First-principles data

Compound	System	Method	Remark	Dissolution energy relative to bulk Sb [eV]	Solution energy referenced to the isolated Sb atom [eV]
Sb interstitial in a-Al2O3	charge state 0, averaged over the lowest-energy site in each cell	PBEsol on r2SCAN geometries	not checked against measurements; a learned potential made the glass	3.17	0.07